Crystal, Symmetry, System, Method, Remark, Result
Si, -, "Mo diffusing interstitially, path: the lowest for long-range travel, charge 0", HSE06, a change of spin could lower the barrier; the same calculation in r2SCAN missed its lab check, "pressure derivative of the migration barrier, dE_m/dP 15.0 Å³; minimum ∂Em/∂ε_biax over orientations, (001) plane, tensile strain positive -128 meV/%; highest slope of migration energy vs. tensile biaxial strain in the (001) plane among hop orientations -90 meV/%; (∂Em/∂ε)_min over orientations, uniaxial stress along [110], tension positive -71 meV/%; maximum strain derivative of the migration barrier over orientations, uniaxial stress along [110] (tensile strain positive) -15 meV/%"
HfO2, Pca21, "C migration by the interstitial mechanism, path: the lowest for long-range travel along one line, charge +4", PBEsol, a rival form or path lies close; not checked against measurements, "pressure derivative of the migration barrier, dE_m/dP -2.2 Å³; dE_m/dε for in-plane biaxial strain, (001) plane (ε > 0 in tension) 39 meV/%; change in migration barrier per unit tensile strain, uniaxial stress along [100] 33 meV/%"
AlN, -, "Si diffusing interstitially, path: the lowest for long-range travel within one plane, charge 0", PBEsol, a rival form or path lies close; not checked against measurements, "pressure derivative of the migration barrier, dE_m/dP -1.9 Å³; dE_m/dε for in-plane biaxial strain, (001) plane (ε > 0 in tension) 93 meV/%; (∂Em/∂ε)_min over orientations, uniaxial stress along [100], tension positive -41 meV/%; maximum strain derivative of the migration barrier over orientations, uniaxial stress along [100] (tensile strain positive) 115 meV/%"
GaN, -, "diffusion of the Si_Ga-V_Ga complex, path: the lowest for long-range travel within one plane, charge -2", PBEsol, a rival form or path lies close; not checked against measurements, "pressure derivative of the migration barrier, dE_m/dP -4.7 Å³; dE_m/dε for in-plane biaxial strain, (001) plane (ε > 0 in tension) 62 meV/%; (∂Em/∂ε)_min over orientations, uniaxial stress along [100], tension positive -27 meV/%; maximum strain derivative of the migration barrier over orientations, uniaxial stress along [100] (tensile strain positive) 117 meV/%"
cubic diamond (C), -, "Na diffusing interstitially, path: the lowest for long-range travel, charge +1", PBEsol, the same calculation in r2SCAN missed its lab check, "pressure derivative of the migration barrier, dE_m/dP 1.0 Å³; dE_m/dε for in-plane biaxial strain, (001) plane (ε > 0 in tension) -48 meV/%; (∂Em/∂ε)_min over orientations, uniaxial stress along [110], tension positive -175 meV/%; maximum strain derivative of the migration barrier over orientations, uniaxial stress along [110] (tensile strain positive) 128 meV/%"
MnP-type NiSi, Pnma, "Mo migration by the vacancy mechanism, path: the lowest for long-range travel along one line, on Ni's site, paired with a vacancy of Ni", r2SCAN, a rival form or path lies close; not checked against measurements, "pressure derivative of the migration barrier, dE_m/dP 9.2 Å³; dE_m/dε for in-plane biaxial strain, (001) plane (ε > 0 in tension) -9 meV/%; change in migration barrier per unit tensile strain, uniaxial stress along [100] 29 meV/%"
monoclinic Ga2O3, -, "diffusion of the F_O-V_O complex, path: the lowest for long-range travel along one line, charge +1", PBEsol, a rival form or path lies close; not checked against measurements, "pressure derivative of the migration barrier, dE_m/dP 5.4 Å³; dE_m/dε for in-plane biaxial strain, (001) plane (ε > 0 in tension) -124 meV/%; change in migration barrier per unit tensile strain, uniaxial stress along [100] 101 meV/%"
Ge, -, "He diffusing interstitially, path: the lowest for long-range travel, charge 0", r2SCAN, this method missed its lab check, "pressure derivative of the migration barrier, dE_m/dP 2.6 Å³; dE_m/dε for in-plane biaxial strain, (001) plane (ε > 0 in tension) -15 meV/%; (∂Em/∂ε)_min over orientations, uniaxial stress along [110], tension positive -25 meV/%; maximum strain derivative of the migration barrier over orientations, uniaxial stress along [110] (tensile strain positive) 10 meV/%"
OZn, -, "H diffusing interstitially, path: the lowest for long-range travel, charge +1", HSE06, a rival form or path lies close; not checked against measurements, "pressure derivative of the migration barrier, dE_m/dP -3.7 Å³; dE_m/dε for in-plane biaxial strain, (001) plane (ε > 0 in tension) -5 meV/%; (∂Em/∂ε)_min over orientations, uniaxial stress along [100], tension positive -6 meV/%; maximum strain derivative of the migration barrier over orientations, uniaxial stress along [100] (tensile strain positive) 1 meV/%"
CuAu-I ordered InGaAs2, P-4m2, "C migration by the interstitial mechanism, an ordered alloy, path: the lowest for long-range travel within one plane, charge +2", PBEsol, a rival form or path lies close; not checked against measurements, "pressure derivative of the migration barrier, dE_m/dP 4.0 Å³; dE_m/dε for in-plane biaxial strain, (001) plane (ε > 0 in tension) 23 meV/%; smallest (signed) strain coefficient of the migration barrier over all orientations, uniaxial tension along tetragonal [100] -35 meV/%; (∂Em/∂ε)_max over orientations, uniaxial stress along [100] in the tetragonal setting, tension positive 55 meV/%"
Ir, -, "N diffusing interstitially, path: the lowest for long-range travel", PBEsol, this method missed its lab check, "pressure derivative of the migration barrier, dE_m/dP 0.5 Å³; minimum ∂Em/∂ε_biax over orientations, (111) plane, tensile strain positive -164 meV/%; highest slope of migration energy vs. tensile biaxial strain in the (111) plane among hop orientations 31 meV/%; change in migration barrier per unit tensile strain, uniaxial stress along [100] -5 meV/%"
cassiterite (O2Sn), -, "F diffusing interstitially, path: the lowest for long-range travel along one line, charge +1", r2SCAN, a rival form or path lies close; not checked against measurements, "pressure derivative of the migration barrier, dE_m/dP 0.7 Å³; dE_m/dε for in-plane biaxial strain, (001) plane (ε > 0 in tension) -32 meV/%; (∂Em/∂ε)_min over orientations, uniaxial stress along [100], tension positive -19 meV/%; maximum strain derivative of the migration barrier over orientations, uniaxial stress along [100] (tensile strain positive) 6 meV/%"
HfO4Zr, Pc, "Ge diffusing interstitially, an ordered alloy, path: the lowest for long-range travel along one line, charge +4", r2SCAN, a rival form or path lies close; not checked against measurements, "pressure derivative of the migration barrier, dE_m/dP -3.3 Å³; dE_m/dε for in-plane biaxial strain, (001) plane (ε > 0 in tension) 114 meV/%; change in migration barrier per unit tensile strain, uniaxial stress along [100] 56 meV/%"
theta-TaN, P-6m2, "Ga migration by the vacancy mechanism, path: the lowest for long-range travel within one plane, on Ta's site, paired with a vacancy of Ta", PBEsol, a rival form or path lies close; not checked against measurements, "pressure derivative of the migration barrier, dE_m/dP 3.8 Å³; dE_m/dε for in-plane biaxial strain, (001) plane (ε > 0 in tension) -100 meV/%; (∂Em/∂ε)_min over orientations, uniaxial stress along [100], tension positive -61 meV/%; maximum strain derivative of the migration barrier over orientations, uniaxial stress along [100] (tensile strain positive) 17 meV/%"
Mo, -, "diffusion of the Ti_Mo-V_Mo complex, path: the lowest for long-range travel", r2SCAN, a rival form or path lies close; the same calculation in PBEsol missed its lab check, "pressure derivative of the migration barrier, dE_m/dP 0.5 Å³; minimum ∂Em/∂ε_biax over orientations, (110) plane, tensile strain positive -59 meV/%; highest slope of migration energy vs. tensile biaxial strain in the (110) plane among hop orientations 36 meV/%; (∂Em/∂ε)_min over orientations, uniaxial stress along [100], tension positive -7 meV/%; maximum strain derivative of the migration barrier over orientations, uniaxial stress along [100] (tensile strain positive) 0 meV/%"
W, -, "B diffusing interstitially, path: the lowest for long-range travel", PBEsol, this method missed its lab check, "pressure derivative of the migration barrier, dE_m/dP 0.8 Å³; minimum ∂Em/∂ε_biax over orientations, (110) plane, tensile strain positive -82 meV/%; highest slope of migration energy vs. tensile biaxial strain in the (110) plane among hop orientations 105 meV/%; (∂Em/∂ε)_min over orientations, uniaxial stress along [100], tension positive -95 meV/%; maximum strain derivative of the migration barrier over orientations, uniaxial stress along [100] (tensile strain positive) 167 meV/%"
GaInO4Zn, P2/m, "N diffusing interstitially, with its cations ordered, path: the lowest for long-range travel along one line, charge +3", r2SCAN, a rival form or path lies close; not checked against measurements, "pressure derivative of the migration barrier, dE_m/dP -3.2 Å³; dE_m/dε for in-plane biaxial strain, (001) plane (ε > 0 in tension) 84 meV/%; change in migration barrier per unit tensile strain, uniaxial stress along [100] 62 meV/%"
C54-Si2Ti, -, "diffusion of the Al_Ti-V_Ti complex, path: the lowest for long-range travel within one plane", PBEsol, a rival form or path lies close; not checked against measurements, "pressure derivative of the migration barrier, dE_m/dP 8.8 Å³; dE_m/dε for in-plane biaxial strain, (001) plane (ε > 0 in tension) -147 meV/%; change in migration barrier per unit tensile strain, uniaxial stress along [100] -32 meV/%"
hcp Ru, P63/mmc, "F migration by the interstitial mechanism, path: the lowest for long-range travel along one line", PBEsol, this method missed its lab check, "pressure derivative of the migration barrier, dE_m/dP -0.1 Å³; dE_m/dε for in-plane biaxial strain, (001) plane (ε > 0 in tension) -275 meV/%; change in migration barrier per unit tensile strain, uniaxial stress along [100] -101 meV/%"
sapphire (Al2O3), -, "diffusion of the C_O-V_O complex, path: the lowest for long-range travel, charge 0", PBEsol, a rival form or path lies close; not checked against measurements, "pressure derivative of the migration barrier, dE_m/dP 3.7 Å³; dE_m/dε for in-plane biaxial strain, (001) plane (ε > 0 in tension) -370 meV/%; (∂Em/∂ε)_min over orientations, uniaxial stress along [100], tension positive -231 meV/%; maximum strain derivative of the migration barrier over orientations, uniaxial stress along [100] (tensile strain positive) 0 meV/%"
3C-CSi, -, "diffusion of the N_Si-V_Si complex, path: the lowest for long-range travel, charge -1", HSE06, a rival form or path lies close; not checked against measurements, "pressure derivative of the migration barrier, dE_m/dP 9.3 Å³; minimum ∂Em/∂ε_biax over orientations, (001) plane, tensile strain positive -244 meV/%; highest slope of migration energy vs. tensile biaxial strain in the (001) plane among hop orientations -82 meV/%; (∂Em/∂ε)_min over orientations, uniaxial stress along [110], tension positive -252 meV/%; maximum strain derivative of the migration barrier over orientations, uniaxial stress along [110] (tensile strain positive) 165 meV/%"
monoclinic O2Zr, P21/c, "diffusion of the F_O-V_O complex, path: the lowest for long-range travel within one plane, charge +3", PBEsol, the pair may not be bound; a rival form or path lies close; not checked against measurements, "pressure derivative of the migration barrier, dE_m/dP -3.2 Å³; dE_m/dε for in-plane biaxial strain, (001) plane (ε > 0 in tension) 15 meV/%; change in migration barrier per unit tensile strain, uniaxial stress along [100] 10 meV/%"
α-Co, -, "diffusion of the Ag_Co-V_Co complex, path: the lowest for long-range travel within one plane", RPBE, a rival form or path lies close; this method missed its lab check, "pressure derivative of the migration barrier, dE_m/dP 2.0 Å³; dE_m/dε for in-plane biaxial strain, (001) plane (ε > 0 in tension) -21 meV/%; (∂Em/∂ε)_min over orientations, uniaxial stress along [100], tension positive -32 meV/%; maximum strain derivative of the migration barrier over orientations, uniaxial stress along [100] (tensile strain positive) 47 meV/%"
rock-salt ZrN, Fm-3m, "As migration by the vacancy mechanism, path: the lowest for long-range travel, on N's site, paired with a vacancy of N", PBEsol, a rival form or path lies close; not checked against measurements, "pressure derivative of the migration barrier, dE_m/dP 3.8 Å³; minimum ∂Em/∂ε_biax over orientations, (001) plane, tensile strain positive -394 meV/%; highest slope of migration energy vs. tensile biaxial strain in the (001) plane among hop orientations 44 meV/%; (∂Em/∂ε)_min over orientations, uniaxial stress along [100], tension positive -165 meV/%; maximum strain derivative of the migration barrier over orientations, uniaxial stress along [100] (tensile strain positive) 202 meV/%"